A Ga atom (bonded to 4 O; 3.28 Å from the defect) at an O vacancy holding one H (charge -1; as H on metal; the missing O was bonded to 3 In and 1 Ga; nearest metals Ga at 1.5 Å, Zn at 1.9 Å, Ga at 2.2 Å, Zn at 3.2 Å and Ga at 3.3 Å) in a-InGaZnO4 was studied in DFT (r2SCAN) (remark: not checked against measurements; a learned potential made the glass; metals trap two of the electrons, and in HSE06 such forms are almost never as stable as charge +1; without the cell's charged background, about 0.2 eV higher per unit of positive charge; with the core hole its sign may differ), where its initial-state Ga 1s binding-energy shift (relative to its element's mean in the defect-free film) equals 0.03 eV and its initial-state Ga 1s binding-energy shift (relative to the same atom without the defect) equals 0.00 eV.